First-principles data

Zr$_{3}$TiS$_{4}$Se$_{4}$, 2D form by DFT-PBEsol (remark: doubtful: the cell and its end members may not have kept one structure) -> E$_{mix}$ (reference: TiSSe and ZrSSe sheets of the same type) 17.02 meV atom⁻¹